Computed values

crystal & symmetry & case & method & quadrupole coupling constant e²qQ/h of ⁷⁵As [MHz] & Voronoi spin population of the atom [electrons] \\
\hline
zinc-blende GaAs & F-43m & N on As's site next to a vacancy of Ga, charge -1, spin 1, about Cs symmetry, nucleus: As with 4 Ga at 2.45 to 2.49 Å, 4.09 Å from the atom with the most spin, mean of 2 alike & r2SCAN on HSE06 geometries & 12.8 & 0.043 \\